K2Bi8Se13 (No. 2), As_Bi center (site 2 of 4), 1 of 16 replaced | rev-vdW-DF2 | calculated maximum bandgap in the neighbourhood of the Fermi energy 0.694 eV | calculated HOMO-LUMO gap 0.694 eV; vs lab value: undoped K2Bi8Se13 (β, P21/m): optical gap 0.54 eV (approximate value, optical)